According to r²SCAN+rVV10, PdCs₂IClBr₂ (Pm, monoclinic) (remark: doubtful) has a hole effective mass mh* harmonically averaged over directions of 2.380 m0.

At the r²SCAN+D3(BJ) level, C₁₀H₄Br₂N₄S₄ (P2₁/c, monoclinic) shows a hole effective mass mh* harmonically averaged over directions of 1.109 m0.

At the BLYP level, anatase TiO2 (I41/amd) shows a hole effective mass mh* harmonically averaged over directions of 1.523 m0. When TiO2 (I41/amd) is measured, the hole mass is 0.8 m_e (anatase, 298 K).

According to TASK, GaAl3BN5 (R3m) has a hole effective mass mh* harmonically averaged over directions of 0.678 m0.

At the TASK level, KPH (P1, triclinic) (-1.5% axial strain in the [100] direction) (remark: doubtful) shows a hole effective mass mh* harmonically averaged over directions of 1.999 m0.

At the rVV10 level, C₆H₁₄O₅ (C2, monoclinic) (external pressure of 1.5 GPa) (remark: doubtful) shows a hole effective mass mh* harmonically averaged over directions of 2.341 m0.

According to PBEsol, ordered In₀.₂₅Sc₀.₇₅N (R3m, rhombohedral) ((0001) biaxial strain, ε = +3.6%) (remark: doubtful) has a hole effective mass mh* harmonically averaged over directions of 0.673 m0.

According to WC, KAsZr₂O₆ (Amm2, orthorhombic) (external pressure of 6 GPa) has a hole effective mass mh* harmonically averaged over directions of 1.786 m0.

According to PBEsol, GaYO₃ (Pm-3m, cubic) (keeping the LaGaO₃ lattice) has a hole effective mass mh* harmonically averaged over directions of 0.780 m0.

According to BEEF-vdW, Sc₂H₂IBr₃ (P3m1, trigonal) has a hole effective mass mh* harmonically averaged over directions of 1.085 m0.

According to HSE06+D3(BJ), C16F8I2 (P21/c) (at 2 GPa) (remark: doubtful) has a hole effective mass mh* harmonically averaged over directions of 2.516 m0.

At the PBEsol level, Cd5ZnS3Se3 (P3m1) (-2.25% biaxial strain in the (10-10) plane) shows a hole effective mass mh* harmonically averaged over directions of 0.233 m0, an energy difference ΔE with respect to the unstrained lattice of 6.819 meV per atom and a direction-averaged in-plane stress σip (positive for tension) of -1.769 GPa.

According to PBEsol, TiBi₂SrO₆ (R3, rhombohedral) has a hole effective mass mh* harmonically averaged over directions of 2.472 m0 and an optical transition energy (median) of 5.408 eV.

According to r²SCAN+D4, C5H10CdN4O4S2 (P212121) (remark: doubtful: the cell isn't fully relaxed) has a hole effective mass mh* harmonically averaged over directions of 5.849 m0.

According to rVV10, C38H22 (P21/c) (remark: doubtful: the cell isn't fully relaxed) has a hole effective mass mh* harmonically averaged over directions of 2.912 m0.

At the PBEsol+D3 level, Cs₃SbO₄ (Imm2, orthorhombic) (remark: doubtful) shows a hole effective mass mh* harmonically averaged over directions of 4.535 m0.